{"formula": "TiVS4", "sg": "P2/m", "xc": "PBEsol+DMFT", "largest long-lived d-shell local moment in the paramagnetic state [μ_B]": 0.655, "maximum instantaneous local moment of a d shell [μ_B]": 1.857, "m*/m_band": 1.493}
{"formula": "InAu2Ta2", "sg": "I4/mmm", "xc": "PBEsol", "K0 [GPa]": 145}